Calculated properties

When Ba3In2N4 in C2/c (compare: mixture) is calculated with LDA against the same mixture relaxed again, the LDA decomposition energy (compound minus competing-phase mixture) is 248 meV/atom.
We ran LDA against the same mixture relaxed again on RbMoO3 in Pm-3m (compare: mixture) and found that its LDA decomposition energy (compound minus competing-phase mixture) is -22 meV/atom.